Ag$_3$Co$_2$InRu$_4$ (space group Amm2, no. 38), keeping the Co$_2$InAg$_3$Cu$_4$ lattice; r2SCAN; mean nearest-neighbor separation: 2.608 Å; mean Ru-site bond distance (CN = 13): 2.724 Å